Simulation summary

V5Ru2 [C2/m], (100) surface, 9.3 Å film by HISS => work function 3.84 eV
tetragonal BaCaPt(100) [P4/nmm], 11.8 Å film by r2SCAN meta-GGA => calculated energy gap 0.00 eV
trigonal MnRhP [P31m] by r2SCAN meta-GGA => mean density of states in a window of roughly ±0.4 eV centred on EF 0.432 states/eV per atom, electron spin polarization in an energy window around EF -34.74 %, maximum site-projected spin moment 3.636 μB
BeGeN2, (110) slab, about 7 Å thick (on the ordered crystal's own axes), with Cd for the outermost Be by mTASK => EA 2.29 eV
VOBr2 [Immm], sheet, 2 layers by r2SCAN+D3(BJ) => mean nearest-neighbour (NN) spacing 2.168 Å, distance between the outermost atomic planes 9.968 Å, average interlayer spacing 6.412 Å
orthorhombic CoAg2Al2 [Fmmm] by DFT (PBEsol) => volume 15.1 Å^3/atom
YPtAs [P63/mmc] by r2SCAN meta-GGA => mean density of states in a window of roughly ±0.4 eV centred on EF 0.250 states/eV per atom
rhombohedral Au2GeSb [R-3m], neutral Ge-on-Sb antisite (Ge_Sb), 28-atom cell by r2SCAN+rVV10 => mean density of states in a window of roughly ±0.4 eV centred on EF 0.434 states/eV per atom
monoclinic Cs2SrSnGeSe4 [Cm] by DD-r2SCANH => calculated energy gap 1.71 eV
tetragonal zircon bismuth orthovanadate [I41/amd], Ru substituting for Bi (Ru_Bi), 1 in 6 by B1WC => calculated largest gap near EF 2.378 eV, calculated E_LUMO − E_HOMO 2.378 eV, total magnetization of the cell 5 μB, maximum site-projected spin moment 3.891 μB
orthorhombic RuFeSi(100) [Cmcm], 5.7 Å film by rVV10+SOC => work function 5.03 eV
monoclinic La2Cu2Ga [C2/m], Zn substituting for Cu (Zn_Cu), 1 in 14 by SevenNet-l3i5 (machine-learned potential) => substitution energy -0.16 eV
zinc blende mercuric selenide, Co substituting for Hg (Co_Hg), 6.25% Co by r2SCAN+rVV10 => total magnetization of the cell 2.926 μB, maximum site-projected spin moment 2.368 μB
orthorhombic Ti4SiC2 [Cmcm] by DFT (PBEsol) => mean density of states in a window of roughly ±0.4 eV centred on EF 0.498 states/eV per atom
Ir4CoAl5 [P4/mmm], (110) surface, 4.2 Å film by PBEsol+SOC => magnetic moment per atom 0.12 μ_B/atom
tetragonal Ti2Ir2In [P4/mbm], neutral Ti-on-In antisite (Ti_In), 30-atom cell, from the pure elements by HSE06 hybrid DFT (remark: doubtful: it includes the strain energy of another functional's geometry) => formation energy -0.10 eV
monoclinic Mn2Co8Al5In [P2/m] by HSE06 hybrid DFT => mean density of states in a window of roughly ±0.4 eV centred on EF 0.335 states/eV per atom, electron spin polarization in an energy window around EF -16.22 %, maximum site-projected spin moment 3.674 μB
Au2InSn [R3m], (11-20) surface, 4.0 Å film by HSE06 hybrid DFT (remark: doubtful: it includes the strain energy of another functional's geometry) => surface energy per unit area 0.55 J/m^2
A15 V3Co, Ir substituting for vanadium (Ir_V), 1 in 24 by r2SCAN meta-GGA => unit-cell edge length a 4.620 Å, average distance from the impurity site to the 14 nearest atoms 2.699 Å, volume change per atom 0.256 %
monoclinic MgHgZn3Te5 [Cm], neutral Mg-on-Zn antisite (Mg_Zn) (site 2 of 3), 30-atom cell, from the pure elements by AM05 (remark: doubtful: it includes the strain energy of another functional's geometry) => formation energy -0.83 eV
tetragonal Y5Sc4In4(101) [I4/m], 4.4 Å film by DFT-LDA => mean density of states in a window of roughly ±0.2 eV centred on EF 1.114 states/eV per atom
tetragonal Au5Zn4Ge(110) [P4/mmm], 6.8 Å film by DFT (PBEsol) => surface energy per unit area 0.84 J/m^2
cubic NaPbIrH6 [F-43m], Ni substituting for Ir (Ni_Ir), 1 in 4 by B3PW91 (remark: doubtful: the run may have ended in a false, metastable or unconverged electronic or spin state) => calculated largest gap near EF 1.998 eV, total magnetization of the cell 0.250 μB, maximum site-projected spin moment 0.121 μB
layered lithium niobite, Sn substituting for Nb (Sn_Nb), 1 in 8 by AM05 (remark: doubtful: it includes the strain energy of another functional's geometry) => substitution energy 6.55 eV
tetragonal SrPtZn(100) [P4/nmm], 4.3 Å film by GAM => mean density of states in a window of roughly ±0.2 eV centred on EF 0.311 states/eV per atom
RhNiZn2 [P4/mmm], neutral Zn vacancy, 32-atom cell, from the pure elements by r2SCAN+rVV10 => formation energy 2.82 eV
CoTeI, neutral Te-on-I antisite (Te_I) in a sheet, 36-atom cell by WC (remark: doubtful) => total magnetization of the cell 0.018 μB, maximum site-projected spin moment 0.006 μB
Cs5CuBi2 [R-3m], (10-10) surface, 5.6 Å film by PET-MAD-S 1.6 (machine-learned potential) => surface energy per unit area 0.20 J/m^2
orthorhombic BaBi5(100) [Immm], 10.1 Å film by SevenNet-0 (machine-learned potential) => surface energy per unit area 0.11 J/m^2
orthorhombic Ca2CdAsBi(010) [Cmc21], 8.1 Å film by r2SCAN+D3(BJ)-ATM => surface energy per unit area 0.87 J/m^2
PdPS [Pbcn], sheet, 2 layers by SCAN+rVV10 => E_vac − E_VBM 5.99 eV
orthorhombic FeCo3Pd3 [Imm2] by HSE06 hybrid DFT => calculated energy gap 0.00 eV